Calculated properties

PBE run on SnSi2 (#44), +2.25% shear strain between [010] and [001] finished: mean distance to the nearest neighbour = 2.453 Å, shortest distance from Sn to its first shell of neighbours = 2.597 Å, longest distance from Sn to its first shell of neighbours = 2.641 Å
PBEsol run on ZrGeSi (C2/c), -3.6% uniaxial strain along [001], other dimensions held finished: mean distance to the nearest neighbour = 2.623 Å, shortest distance from Ge to its first shell of neighbours = 2.599 Å, longest distance from Ge to its first shell of neighbours = 3.440 Å
PBEsol run on SnSSe, two-dimensional crystal, -1% biaxial strain in its plane finished: mean distance to the nearest neighbour = 2.616 Å, height between the outermost atoms = 3.088 Å, shortest distance from S to its first shell of neighbours = 2.585 Å, longest distance from S to its first shell of neighbours = 2.585 Å
PBEsol run on Co3PtSi8 (C2/m), on the lattice of Co3NiSi8 finished: mean distance to the nearest neighbour = 2.259 Å, mean distance from the Pt site to its 8 nearest neighbours = 2.419 Å
PBEsol run on Sr3NAs (#62), on the lattice of Ca3NAs finished: mean distance to the nearest neighbour = 2.511 Å, mean distance from the Sr site to its 2 nearest neighbours = 2.403 Å
PBEsol run on SrTaP2Cl (#46), +3.6% biaxial strain in the (001) plane, other dimensions held finished: mean distance to the nearest neighbour = 2.549 Å, shortest distance from Sr to its first shell of neighbours = 3.001 Å, longest distance from Sr to its first shell of neighbours = 3.702 Å
PBE run on LiC (Immm), -2.25% biaxial strain in the (100) plane, other dimensions held finished: mean distance to the nearest neighbour = 1.700 Å, shortest distance from Li to its first shell of neighbours = 2.143 Å, longest distance from Li to its first shell of neighbours = 2.523 Å
PBE run on Na7LiB4O10 (#1), +2% biaxial strain in the (001) plane, other dimensions held finished: mean distance to the nearest neighbour = 1.715 Å, shortest distance from Li to its first shell of neighbours = 2.015 Å, longest distance from Li to its first shell of neighbours = 2.746 Å
PBE+D3(BJ) run on MgBr2 (R-3m), on the lattice of MgCl2 finished: mean distance to the nearest neighbour = 2.588 Å, mean distance from the Br site to its 3 nearest neighbours = 2.588 Å
PBE+D3(BJ) run on TaHfSe4 (P-6m2), on the lattice of TaMoSe4 finished: mean distance to the nearest neighbour = 2.599 Å, mean distance from the Hf site to its 6 nearest neighbours = 2.620 Å
PBE run on dicopper selenide (#225), on the lattice of Cu2S finished: mean distance to the nearest neighbour = 2.417 Å, mean distance from the Se site to its 8 nearest neighbours = 2.417 Å
PBE run on α-cristobalite germanium oxide (#92), -2.4% biaxial strain in the (001) plane, other dimensions held finished: mean distance to the nearest neighbour = 1.780 Å, shortest distance from Ge to its first shell of neighbours = 1.780 Å, longest distance from Ge to its first shell of neighbours = 1.783 Å
r²SCAN run on HfSnO4 (#51), -4.5% biaxial strain in the (100) plane, other dimensions held finished: mean distance to the nearest neighbour = 1.913 Å, shortest distance from Sn to its first shell of neighbours = 1.861 Å, longest distance from Sn to its first shell of neighbours = 2.035 Å
LDA run on ScInAl2As4 (#156), +1.5% biaxial strain in the (0001) plane, other dimensions held finished: mean distance to the nearest neighbour = 2.521 Å, shortest distance from As to its first shell of neighbours = 2.452 Å, longest distance from As to its first shell of neighbours = 2.648 Å
rVV10 run on WTa3Se4Te4 (#156), +1.5% uniaxial strain along [0001], other dimensions held finished: mean distance to the nearest neighbour = 2.708 Å, shortest distance from Ta to its first shell of neighbours = 2.628 Å, longest distance from Ta to its first shell of neighbours = 2.831 Å
PBE+D3(BJ) run on SrSbSe2F (P4/nmm), +2.4% biaxial strain in the (001) plane, other dimensions held finished: mean distance to the nearest neighbour = 2.627 Å, shortest distance from Sb to its first shell of neighbours = 2.555 Å, longest distance from Sb to its first shell of neighbours = 2.555 Å
PBE+D3(BJ) run on ordered ZrS1.5Se0.5 (#164), on the lattice of Mo2S3Se finished: mean distance to the nearest neighbour = 2.511 Å, mean distance from the Zr site to its 6 nearest neighbours = 2.532 Å
PBEsol run on HfTiSi4 (Amm2), +2% uniaxial strain along [001], other dimensions held finished: mean distance to the nearest neighbour = 2.525 Å, shortest distance from Ti to its first shell of neighbours = 2.600 Å, longest distance from Ti to its first shell of neighbours = 2.800 Å
r²SCAN run on Pt2Al (#164), on the lattice of Ni2Al finished: mean distance to the nearest neighbour = 2.350 Å, mean distance from the Pt site to its 14 nearest neighbours = 2.631 Å
PBEsol run on Sn2GeSe3 (#164), +3% biaxial strain in the (10-10) plane, other dimensions held finished: mean distance to the nearest neighbour = 2.918 Å, shortest distance from Ge to its first shell of neighbours = 2.846 Å, longest distance from Ge to its first shell of neighbours = 2.893 Å
PBEsol run on MoNbN2 (#187), +1.12% shear strain between [0001] and [11-20] finished: mean distance to the nearest neighbour = 2.152 Å, shortest distance from N to its first shell of neighbours = 2.141 Å, longest distance from N to its first shell of neighbours = 2.193 Å
PBE run on ordered Hf0.5Zr0.5O2 (#115), +2.4% biaxial strain in the (001) plane, other dimensions held finished: mean distance to the nearest neighbour = 2.097 Å, shortest distance from Zr to its first shell of neighbours = 2.099 Å, longest distance from Zr to its first shell of neighbours = 2.099 Å
PBE+D3(BJ) run on GaVS2Se2 (#6), +1.2% shear strain between [001] and [010] finished: mean distance to the nearest neighbour = 2.382 Å, shortest distance from Ga to its first shell of neighbours = 2.397 Å, longest distance from Ga to its first shell of neighbours = 2.590 Å
PBE run on Ru3Ni (#36), -3% uniaxial strain along [001], other dimensions held finished: mean distance to the nearest neighbour = 2.598 Å, shortest distance from Ni to its first shell of neighbours = 2.603 Å, longest distance from Ni to its first shell of neighbours = 2.694 Å